According to HSE06, copper in an interstitial position (Cu_i) in alpha-alumina (R-3c, No. 167) (charge +3, spin 1, about S6 symmetry, nucleus: Al with 6 O at 1.81 to 2.12 Å, 3.73 Å from the atom with the most spin, mean of 6 alike) (remark: the isotropic part lacks core polarization) has a principal ²⁷Al hyperfine value (smallest in size) of -0.78 MHz, a principal ²⁷Al hyperfine value (middle in size) of 0.85 MHz and a principal ²⁷Al hyperfine value (largest in size) of -0.86 MHz.